[r²SCAN] InGaZnO4 in the amorphous phase, Ga atom (bonded to 4 O; 2.95 Å from the defect) at an O vacancy (charge 0; the missing O was bonded to 3 In and 1 Zn; nearest metals In at 1.3 Å, In at 2.1 Å, Zn at 2.2 Å, In at 2.9 Å and Ga at 3.0 Å) (remark: such values missed their lab check; a learned potential made the glass): ⁷¹Ga quadrupolar coupling constant C_Q = -13.9 MHz, quadrupolar asymmetry = 0.38